Computed values

Si on B's site in BN (F-43m) (in the growth that favours it most) was studied in r2SCAN with HSE06 band edges (remark: further charges may be stable), where its E_form (EF at midgap) equals 2.50 eV.
Within HSE, a random alloy of CaV1.25Sc0.75O4 (P21/c) is found to have a calculated Eg of 2.70 eV.
Within HSE, a random solid solution of LaV0.75Sc0.25O3 (P2_1/c) is found to have a calculated Eg of 2.68 eV.
F on O's site in BaCa(CO3)2 (P21/m) (site 2e at 0.64 0.25 0.51, in the growth that favours it most) was studied in r2SCAN with HSE06 band edges (remark: further charges may be stable), where its energy of formation for net charge +1 with the electron chemical potential at the VBM equals -0.93 eV, its energy of formation for net charge 0 with the electron chemical potential at the VBM equals 2.48 eV and its energy of formation for net charge -1 with the electron chemical potential at the VBM equals 5.89 eV.
Zr migration by the interstitial mechanism in Si2N2O (Cmc21) (orthorhombic, charge +2, unpaired electrons: 2) was studied in r²SCAN, where its migration energy (Em) parallel to [0 0 1] equals 1.24 eV and its upper bound to the energy barrier for 2D migration in the (1 0 0) plane equals 4.19 eV.
Within r2SCAN+rVV10 with HSE06 band edges, S(As) in Sr3Si2As4 (C2/c) (8f (0.24, 0.43, 0.25), growth conditions giving the lowest defect formation energy) is found to have an E_form (EF at midgap) of 0.64 eV.
Within r2SCAN+rVV10 with HSE06 band edges, v(Tm) in CsTmS2 (R-3m) (remark: further charges may be stable) is found to have an unpaired electron count excluding 4f shells at charge +3 of 0.00, an unpaired electron count excluding 4f shells at charge +1 of 0.00, an unpaired electron count excluding 4f shells at charge -2 of 1 and an unpaired electron count excluding 4f shells at charge -3 of 0.00.
Within r2SCAN with HSE06 band edges, v(Mg) in Na6MgS4 (P6_3mc) (remark: further charges may be stable) is found to have an ε(2+/0) − Ev of 0.92 eV, an Ec − ε(2+/0) of 2.64 eV, an ε(0/2−) − Ev of 1.45 eV and an Ec − ε(0/2−) of 2.11 eV.
Within DD-RSH-CAM, La(Ba) in BaSm2PtO5 (P4/mbm) (remark: 4f levels left out) is found to have an ε(+/−) − Ev of 3.35 eV and an Ec − ε(+/−) of 1.50 eV.
Within r²SCAN, the (0001) surface of TlPd2Se3 (P-3m1) (ending in Tl over 3 Se) is found to have a γ_surf of 0.12 J/m².
Within r²SCAN, the (010) facet of MgVO3 (Cmcm) (outermost layer O, subsurface MgV) is found to have a γ_surf of 0.88 J/m².
Within r2SCAN+rVV10, the (001) facet of Rb2AgCl3 (Pnma) (outermost layer Ag, subsurface Cl, from the bulk band edges) is found to have an ionization energy of 6.43 eV.
Within HSE, the (v(O) + Na(Cu)) complex in cuprous oxide (Pn-3m) is found to have a μ_spin(q = 0) of 0 μB.
Within r2SCAN with HSE06 band edges, Al(Si) in barylite-1O (BaBe2Si2O7) is found to have a no. of unpaired electrons for defect charge +1 of 0.00, a no. of unpaired electrons for defect charge 0 of 1 and a no. of unpaired electrons for defect charge -1 of 0.00.
Within r²SCAN, the (101) facet of Sr2GdO4 (Pbam) (outermost layer O, subsurface O and Sr) is found to have a γ_surf of 0.90 J/m².
Within r²SCAN, the (001) facet of SrNiGe3 (I4mm) (outermost layer Sr, subsurface Ge and, on the other side, outermost layer Ni, subsurface 2 Ge) is found to have an average surface energy of the two slab faces of 1.05 J/m² and a mean direction-averaged surface stress (tensile positive) of 0.1 N/m.